TiB (Pnma, no. 62), (010) face, 9.1 Å film by LDA (VWN) -> DOS within ~0.2 eV of EF 0.627 states/eV per atom
Mo4STe7 (P3m1, no. 156) by rev-vdW-DF2 -> a 3.486 Å, unit-cell edge length c 27.72 Å
In2Ba3Sb4 (C2/m, no. 12) by SevenNet-0 (machine-learned potential) -> average volume per atom 37 A^3/atom
simple cubic Ge, (001) face, 13.5 Å film by DFT (PBE) -> E_surf 0.4 J/m^2; vs measured: Ge (Fd-3m): surface energy 1.06 J/m² ({111} implied)
NiMnCl4, In at the Mn position (In_Mn) in a sheet, 25% In by DFT (PBE) -> total spin magnetic moment of the cell 22 μ_B, maximum spin magnetic moment on a single atom 4.617 μ_B
Al4Te2SeS (P3m1, no. 156), Ge at the Al position (Ge_Al) (site 2 of 4), 1 in 16 by PBEsol+D3 (remark: doubtful: it includes the strain energy of another functional's geometry) -> energy of substitution 1.5 eV
NbTaC2 (P-6m2, no. 187) by PET-OMat-S (machine-learned potential) (remark: without LO-TO splitting) -> top zone-centre optical mode 660 cm^-1
AlGa2As3 (P2, no. 3), Sb at the As position (Sb_As) (next to 2 Al and 2 Ga), 1 in 12 by DFT (PBE) -> energy of substitution 0.7 eV
NiCoGeSi (Pmm2, no. 25), Cu at the Ni position (Cu_Ni), 25% Cu by LAK (remark: doubtful: the average over energy may be far from the value at the Fermi level itself, and can even change the other way) -> DOS within ~0.4 eV of EF 0.472 states/eV per atom
NiCo2Si6 (I4/mmm, no. 139), neutral Si on the Co site (Si_Co), 45-atom cell, from the pure elements by MACE-MPA-0 (machine-learned potential) -> formation energy 3.1 eV
ZrHf (P-6m2, no. 187), (11-20) face, 8.0 Å film by DFT (PBE) -> avg. NN distance rNN 3.034 Å, film thickness measured between the outermost atomic centers 6.169 Å, shortest interatomic distance 3.009 Å
SnGe2SeTe2 (P3m1, no. 156), (11-20) face, 8.4 Å film by DFT (PBEsol) -> calculated smallest direct gap 0.641 eV
cubic GeTe, (100) face, 6.0 Å film by r2SCAN meta-GGA (remark: doubtful: the cells may differ in a second way, such as a distortion that only some of them made, so their differences needn't come from the stated change) -> calculated band gap 0.5 eV; vs measured: bulk GeTe (R3m): optical gap 0.8 eV (crystalline, approximate absorption edge, probably Burstein-shifted above the true gap)
Zr2Se3Te (Cm), sheet, 1 layer by PBE+D3(BJ) -> cleavage energy Ecl 0.5 J/m^2
ZnCdPF (P-6m2, no. 187), (11-20) face, 6.1 Å film by revPBE -> ionization energy 5.3 eV
Hg2SiO4 (Fddd) by HSE06@PBE -> calculated band gap 2.9 eV